{"compound": "Zn6AgTa", "space_group": "No. 123", "method": "PET-MAD-S 1.6 (machine-learned potential)", "bulk modulus [GPa]": 105}
{"compound": "Fe8Co2Mn", "space_group": "No. 12", "method": "MACE-MPA-0 (machine-learned potential)", "bulk modulus [GPa]": 196}
{"compound": "Cu3CoSc4", "space_group": "No. 123", "method": "HSE06", "bulk modulus [GPa]": 87}
{"compound": "Lu9ZnGa2", "space_group": "Cmmm", "method": "r²SCAN", "bulk modulus [GPa]": 58}
{"compound": "TiIr3Ga2", "space_group": "P4/mmm", "system": "at 5 GPa", "method": "SevenNet-l3i5 (machine-learned potential)", "bulk modulus [GPa]": 246}
{"compound": "Pt3LaGe", "space_group": "No. 99", "method": "PET-OMat-S (machine-learned potential)", "bulk modulus [GPa]": 129}
{"compound": "Mn2PtSc3", "space_group": "No. 123", "method": "HSE06", "bulk modulus [GPa]": 83}
{"compound": "PbCa2Cl6", "space_group": "No. 162", "method": "rev-vdW-DF2", "bulk modulus [GPa]": 18}